First-principles data

[HSE06] Y₄SnSbSe₂ (P2/m): volume = 26.9 Å3/atom
[vdW-DF2] Na₂LaYS₄ (P2/m): heat of formation = -2.12 eV/atom
[r2SCAN] V₃Cr₂Ru (P4/mmm), (101) facet, 11.0 Å thick layer: mean nearest-neighbour distance = 2.425 Å, film thickness (nucleus to nucleus) = 9.726 Å, minimum nearest-neighbour distance = 2.289 Å
[r2SCAN+rVV10] Ru₄Ni (Immm), (001) facet, 6.5 Å thick layer: surface formation energy = 3.22 J m⁻²
[HSE06] YAgCu (I4mm), (110) surface, 12.5 Å film (remark: doubtful: it includes the strain energy of another functional's geometry): surface formation energy = 1.02 J m⁻²
[r2SCAN] MoIr₂Al (P4/mmm), (110) facet, 6.0 Å thick layer: mean nearest-neighbour distance = 2.564 Å, film thickness (nucleus to nucleus) = 4.531 Å, minimum nearest-neighbour distance = 2.494 Å
[PET-MAD-S 1.6 (machine-learned potential)] V6WSi (Pm-3), Ti substituting for V, 1 in 24: substitution energy E_sub = 0.02 eV
[HSE06] ordered Ge₄RuAs₀.₅P₃.₅ (P1), short dopant–dopant distance: lattice parameter a = 8.913 Å, unit-cell edge length b = 9.473 Å, c lattice constant = 9.833 Å, minimum As–As separation = 3.379 Å
[PBEsol] YInSe₃ (R3̄), V_Se⁰ defect, 30-atom simulation cell, with respect to the elemental phases: E_f = 2.13 eV
[r2SCAN-L] TaSn₃S₆Se₂ (Pm): calculated electronic band gap = 0.00 eV
[HSE06] IrCo₃Te₈ (C2/m), ultrathin sheet, layer count 2: N(E) within ~0.2 eV of EF = 0.308 states/eV per atom
[PBEsol] cubic antiperovskite copper palladium nitride, Pt_Pd defect, sublattice concentration 1/8: N(E) within ~0.4 eV of EF = 0.144 states/eV per atom
[PBEsol] Mn₃Fe₂Co (Cmm2), (010) facet, 7.9 Å thick layer (remark: doubtful): net magnetic moment μ = 1.54 μ_B/atom
[PBEsol] cesium tetrafluoroantimonate(III) (CsSbF₄) (C2), (100) facet, 3.8 Å thick layer: E_vac − E_VBM = 6.80 eV
[r2SCAN] IrNi₄Zn₅ (P4/mmm), (110) facet, 8.3 Å thick layer: electron work function = 4.77 eV
[PBEsol+D3(BJ)] spinel zinc gallate, Se_Ga defect, sublattice concentration 1/8 (remark: doubtful: it includes the strain energy of another functional's geometry): substitution energy E_sub = 6.29 eV
[r2SCAN] LiLuPdGe (F4̄3m), Li_Ge⁰ defect, 32-atom simulation cell, with respect to the elemental phases: E_f = 2.30 eV
[PET-OMat-S (machine-learned potential)] famatinite (Cu₃SbS₄), In_Cu defect (site 2 of 2), sublattice concentration 1/12: substitution energy E_sub = -0.05 eV
[r2SCAN0] Pb₅CdSe₃Te₃ (P3m1): calculated largest eigenvalue gap in the neighborhood of the Fermi level = 1.717 eV, calculated electronic gap between occupied and empty levels = 1.717 eV
[PBEsol] ordered Cd₀.₂Hg₀.₂Zn₀.₆Te (Cm): hole effective mass (harmonic mean over directions) = 0.130 m_e, Voigt–Reuss–Hill shear modulus = 19.42 GPa, Hill Young's modulus EH = 51.12 GPa, Poisson's ratio (Voigt–Reuss–Hill average) = 0.316, aggregate compressional wave velocity VP = 3.390 km/s
[r2SCAN] PbCd7S8 (Amm2), As substituting for S (site 3 of 4), 3.12% As: total spin moment ms of the cell = 1 μ_B, largest single-site spin moment (m_max) = 0.226 μ_B
[PBEsol] Pt₄Ni₃Sn (I4/mmm): elastic stiffness c13 = 200.7 GPa, elastic stiffness c33 = 288.1 GPa, elastic stiffness c44 = 96.10 GPa, largest single-site spin moment (m_max) = 0.613 μ_B, Poisson's ratio (Voigt–Reuss–Hill average) = 0.351, aggregate compressional wave velocity VP = 4.577 km/s
[WC] Ba₃MgFe₂O₉ (P3̄m1): largest single-site spin moment (m_max) = 2.260 μ_B
[PBEsol] TiNiSi (P6̄2m), Ga_Si defect (next to 3 Ni and 6 Ti), sublattice concentration 1/9: substitution energy E_sub = 1.17 eV